First-principles data

amorphous InGaO_x (In/Ga = 1/1), O atom (bonded to 2 In and 1 Ga; 3.75 Å from the defect) at interstitial H (charge +1; as a hydroxyl; nearest metals In at 2.7 Å, In at 2.7 Å, In at 2.8 Å, Ga at 3.0 Å and Ga at 3.4 Å) / LAK on r2SCAN geometries (remark: such values missed their lab check; a learned potential made the glass) / C_Q (e²qQ/h) of ¹⁷O 6.05 MHz
gas-phase reaction Bi(SiH3)3 → Bi(SiH3)2 + SiH3 / a collision-limit estimate on ωB97M(2)//PBE0-D3(BJ) (remark: not checked against measurements) / common logarithm of an upper bound on the high-pressure-limit rate constant in s⁻¹ at 300 °C -2.0 / common logarithm of an upper bound on the high-pressure-limit rate constant in s⁻¹ at 400 °C 1.0
zinc-blende ZnS in F-43m, vacancy of S next to interstitial H, charge -1, C2v symmetry, local vibrational mode: the 2nd highest of 3, a bend or wag of H across its bonds to Zn and Zn / RPBE at r2SCAN's lattice (remark: the cell may be too small) / harmonic frequency calculated in the 64-atom host supercell with one k-point 543 1/cm
bare Ir(111) surface, ordered monolayer of the carboxylic acid C9H18O2 (R-COOH → RCOO* + ½ H2, R = octyl), surface density 3.93 molecules per nm², 1 in each cell / r2SCAN+rVV10 on rev-vdW-DF2 geometries (remark: this kind of calculation missed its lab check; such changes were mostly too negative) / work function shift ΔΦ on coating -2.10 eV
RuSi (ruthenium monosilicide) in Pm-3m, No. 221, uniaxial strain ⊥ (100), zero transverse strain / r2SCAN meta-GGA (remark: run without spin, though a magnetic state lies lower at the highest stress; past the first instability in r2SCAN) / true stress at 12% tensile strain 39.2 GPa / true stress at 15% tensile strain 41.4 GPa / true stress at 18% tensile strain 42.6 GPa / true stress at 21% tensile strain 43.7 GPa / true stress at 24% tensile strain 44.7 GPa / true stress at 27% tensile strain 45.7 GPa
Hf-N cleavage by aqueous HF<sub>2</sub>⁻ etchant on surface-oxidized Hf nitride (surface cluster model HfF<sub>3</sub>-NHHf(OH)<sub>3</sub>), microsolvated by 3 extra waters, 1 mol/L etchant, metal binds the entering ligand first / r2SCAN-D4/SMD//B3LYP-D4 (remark: this method missed its lab check; the change with temperature is unreliable; the metal has fewer neighbors than in many solids, so may react far more easily than its film; the metal may hold too few waters; ωB97M-V's barriers on metals are below measured ones; forms with a further bridge, which can be much lower, were left out) / log10 of the pseudo-first-order Eyring rate constant per bond in s⁻¹ at 80 °C and 1 mol/L etchant 3.5
reaction 2 Ru(Me-amd)2(CO)2(g) + 3 SiH4(g) → Ru2Si3(s) + 4 CH3NCCH2(g) + 2 C2H4(g) + 4 CO(g) + 4 H2(g) + 4 NH3(g), Me-amd: N,N'-dimethylacetamidinate / ωB97M(2) with measured sublimation enthalpies and rev-vdW-DF2's formation energy of the solid (remark: the same calculation in ωB97M-V missed its lab check) / ΔH(298 K) of reaction 5.05 eV
diamond-cubic Ge in Fd-3m, Au on Ge's site, at the measured lattice, charge -2, spin 1/2, about Cs symmetry, nucleus: Ge with 3 Ge at 2.43 to 2.46 Å and 1 Au at 2.45 Å, with the most spin / HSE06 hybrid DFT (remark: sensitive to the k-mesh; rough, as it's sensitive to the k-mesh; the isotropic part lacks core polarization) / isotropic ⁷³Ge hyperfine constant -93.9 MHz / ⁷³Ge axial hyperfine parameter b (defined by A∥ = a + 2b) -10.1 MHz